Calculated properties

At the r²SCAN level, PtCaTeO₆ (space group P312, no. 149) (remark: signs depend on the cell's orientation) shows a r22 of -0.48 pm/V and a r41 of -0.09 pm/V.
At the r²SCAN level, Al₂CS (space group I4̄2d, no. 122) (remark: signs depend on the cell's orientation) shows a r63 of 0.74 pm/V and a r41 of 0.73 pm/V.
According to r²SCAN and r²SCAN+rVV10, Sr4BiSbO (space group I4mm) (remark: signs depend on the cell's orientation) has a r13 of 2.03 pm/V, a r51 of 1.41 pm/V and a r33 of -1.08 pm/V.
At the r²SCAN level, wurtzite-derived Mg2SbN3 (space group Cmc21) (remark: signs depend on the cell's orientation) shows a r33 of 1.96 pm/V, a r23 of -0.37 pm/V, a r42 of -0.32 pm/V, a r51 of 0.20 pm/V and a r13 of 0.20 pm/V.
According to r²SCAN, ZnBeS2 (space group Pmn21) (remark: signs depend on the cell's orientation) has a r42 of -0.81 pm/V, a r23 of -0.76 pm/V, a r51 of 0.63 pm/V, a r13 of 0.63 pm/V and a r33 of -0.04 pm/V.
According to r²SCAN, Ag₂La₂O₂SeS (space group P4mm, no. 99) (remark: signs depend on the cell's orientation) has a r33 of 0.90 pm/V, a r51 of 0.15 pm/V and a r13 of -0.11 pm/V.
According to r²SCAN, NaSr3Be3(BO3)3F4 (space group R3m) (remark: signs depend on the cell's orientation) has a r22 of -0.98 pm/V, a r33 of -0.33 pm/V, a r13 of 0.06 pm/V and a r51 of 0.05 pm/V.
According to r²SCAN, VCu₂AgSe₄ (space group P4̄2m, no. 111) (remark: signs depend on the cell's orientation) has a r63 of -0.25 pm/V and a r41 of -0.08 pm/V.